Simulation summary

8-formula-unit SrZrO3 perovskite supercell with 2 Hf substituted for Zr, one quasi-random cell, stress-free, space group P21/m, pseudocubic axes a ≤ b ≤ c; DFT-PBEsol (remark: the same calculation in PBEsol on the r2SCAN+rVV10 structure missed its lab check); ε∞ along a 4.59; high-frequency relative permittivity ε∞ in the b direction 4.62; high-frequency dielectric constant along c 4.62
rutile TiO2 with 1 Ti replaced by V and 1 O by N in a supercell of 16 formula units, lowest arrangement found, stress-free, space group Cm, the ideal rutile cell's axes a ≤ b; PBEsol on r2SCAN+rVV10 geometries (remark: this method missed its lab check); ε∞ along a 7.51; high-frequency relative permittivity ε∞ in the b direction 7.51; high-frequency dielectric constant along c 8.86
rutile TiO2 with 4 P for Ti and 1 Ti vacancy in 16 formula units, lowest arrangement found, stress-free, space group P1, the ideal rutile cell's axes a ≤ b; DFT (LDA) (remark: the same calculation in PBEsol on the r2SCAN+rVV10 structure missed its lab check; the rutile cell can't hold a distortion that may lower it); ε∞ along a 5.06; high-frequency relative permittivity ε∞ in the b direction 5.16; high-frequency dielectric constant along c 5.76
rock-salt BaO with 1 Ca for Ba in 16 formula units, stress-free, space group R3m, pseudocubic axes a ≤ b ≤ c; PBEsol on r2SCAN+rVV10 geometries (remark: this method missed its lab check); ε∞ along a 4.27; high-frequency relative permittivity ε∞ in the b direction 4.27; high-frequency dielectric constant along c 4.27
(Ca, Hf) co-substituted perovskite SrTiO3 (6 Ca on Sr sites and 6 Hf on Ti sites per 8 formula units), one quasi-random cell, stress-free, space group P1, pseudocubic axes a ≤ b ≤ c; DFT (LDA) (remark: the same calculation in PBEsol on the r2SCAN+rVV10 structure missed its lab check); ε∞ along a 4.78; high-frequency relative permittivity ε∞ in the b direction 4.83; high-frequency dielectric constant along c 4.75
perovskite SrZrO3 supercell of 8 formula units with 2 Sr replaced by Bi and another 1 Sr removed, lowest arrangement found, stress-free, space group Pm, pseudocubic axes a ≤ b ≤ c; DFT-PBEsol (remark: the same calculation in PBEsol on the r2SCAN+rVV10 structure missed its lab check); ε∞ along a 5.16; high-frequency relative permittivity ε∞ in the b direction 4.86; high-frequency dielectric constant along c 5.01
(Bi, Sc) co-substituted perovskite CaTiO3 (2 Bi on Ca sites and 2 Sc on Ti sites per 8 formula units), one quasi-random cell, stress-free, space group P1, pseudocubic axes a ≤ b ≤ c; PBEsol on r2SCAN+rVV10 geometries (remark: this method missed its lab check); ε∞ along a 6.06; high-frequency relative permittivity ε∞ in the b direction 5.91; high-frequency dielectric constant along c 5.97
(111)-oriented rock-salt SrO/BaO superlattice, 2 and 2 cation planes in turn, stress-free, space group R-3m, pseudocubic axes a ≤ b ≤ c; PBEsol on r2SCAN+rVV10 geometries (remark: this method missed its lab check); ε∞ along a 4.12; high-frequency relative permittivity ε∞ in the b direction 4.12; high-frequency dielectric constant along c 4.12
(Nd, Al) co-substituted perovskite BaTiO3 (4 Nd on Ba sites and 4 Al on Ti sites per 8 formula units), one quasi-random cell, stress-free, space group Cc, pseudocubic axes a ≤ b ≤ c; DFT-PBEsol (remark: the same calculation in PBEsol on the r2SCAN+rVV10 structure missed its lab check); ε∞ along a 5.51; high-frequency relative permittivity ε∞ in the b direction 5.51; high-frequency dielectric constant along c 5.43
8-formula-unit SrZrO3 perovskite supercell with 4 Hf substituted for Zr, one quasi-random cell, stress-free, space group P-1, pseudocubic axes a ≤ b ≤ c; DFT-PBEsol (remark: the same calculation in PBEsol on the r2SCAN+rVV10 structure missed its lab check); ε∞ along a 4.53; high-frequency relative permittivity ε∞ in the b direction 4.57; high-frequency dielectric constant along c 4.57
perovskite CaTiO3 with 1 Bi for Ca and 1 Li for Ca in 8 formula units, lowest arrangement found, stress-free, space group Pm, pseudocubic axes a ≤ b ≤ c; PBEsol on r2SCAN+rVV10 geometries (remark: this method missed its lab check); ε∞ along a 6.38; high-frequency relative permittivity ε∞ in the b direction 6.33; high-frequency dielectric constant along c 6.11